{"compound": "(OH + H)/Si(100)-(2×1) (one pair per dimer, all OH on one side of the row)", "system": "surface O atom (bonded to H and Si, and to Al of the adsorbate; 0.1 Å above the adsorbate-free surface's top heavy atom) beside reacted AlMe3 (split into C2H7AlO (with OH from the slab, on O) and CH3 (on Si)), adsorption density 0.85 nm⁻²", "method": "r2SCAN on r2SCAN+rVV10 geometries", "remark": "other products may be lower", "ground-state q_Bader(O) [e]": -1.50, "O Bader charge (core-hole state, incl. hole charge) [e]": -1.03}